{"formula": "TaCuGaAl", "sg": "Pmmm", "case": "neutral Cu-on-Ta antisite, 32-atom cell, from the pure elements", "xc": "PET-OMat-S (machine-learned potential)", "formation enthalpy [eV]": 1.11}
{"formula": "YNi2Zn4", "sg": "I4/mmm", "xc": "MS0", "electronic DOS in a window of about ±0.2 eV centered on the Fermi energy [states/eV per atom]": 0.450}